DFT results

Within r2SCAN+D3(BJ), a neutral N vacancy (site 1 of 4) in Zr4NbCN4 (R3m) (30-atom cell) is found to have a density of states within about 0.4 eV of the Fermi level of 0.334 states/eV per atom.
N$_\text{B}$ in Mg$_{2}$Rh$_{5}$B$_{4}$ (#69) (N doping level: 25%) was studied in AM05, where its density of states within about 0.4 eV of the Fermi level equals 0.352 states/eV per atom.
ScTi$_{4}$Rh$_{5}$ (#123) was studied in AM05, where its density of states within about 0.4 eV of the Fermi level equals 1.091 states/eV per atom.
CaFeCoC$_{2}$ (#119) was studied in WC, where its density of states within about 0.4 eV of the Fermi level equals 0.417 states/eV per atom.
Cd$_\text{Al}$ in V$_{2}$Ir$_{3}$Al (#123) (on 1 of 4 sublattice sites) was studied in HSE12s, where its density of states within about 0.4 eV of the Fermi level equals 0.625 states/eV per atom.
Neutral V$_\text{Y}$ (next to 8 Pt, 2 Sc and 4 Y) in Y$_{5}$ScPt$_{6}$ (#12) (24-atom supercell) was studied in HSE06, where its density of states within about 0.4 eV of the Fermi level equals 0.505 states/eV per atom.
Neutral V$_\text{Ta}$ (next to 2 C and 1 N) in Ta$_{4}$CN (#12) (36-atom supercell) was studied in r2SCAN, where its density of states within about 0.4 eV of the Fermi level equals 0.334 states/eV per atom.
Neutral Pt$_\text{Ta}$ in Ta$_{4}$FePt (#124) (24-atom supercell) was studied in r2SCAN+rVV10, where its density of states within about 0.4 eV of the Fermi level equals 0.814 states/eV per atom.